First-principles data

Q: What does PBEsol give for the band of the rock of CH3 bonded to N (the 2nd highest in wavenumber of 4 such; one mode per cell) at the reacting site after the step SiMe3(NMe2) → SiMe3* + NMe2* on siloxane-terminated α-quartz SiO₂(0001) (cell covering 1.4 square nanometres) (remark: such values missed their lab check in r2SCAN+rVV10; the product may have lower forms)?
A: The harmonic frequency ω is 1113 cm⁻¹.

Task: estimate the r²SCAN+rVV10 result for the band of the antisymmetric Rh-N stretch of N bonded to two C and two Rh (mixed with the skeletal bend at N bonded to two C and two Rh; one mode per cell) at the reacting site after the step SiMe3(NMe2) → SiMe3* + NMe2* on Rh(111) (clean) (cell covering 1.0 square nanometres) (remark: such values missed their lab check in r2SCAN+rVV10; the product may have lower forms).
Answer: harmonic frequency ω 426 cm⁻¹ and harmonic wavenumber after deuteration (H → D) 384 cm⁻¹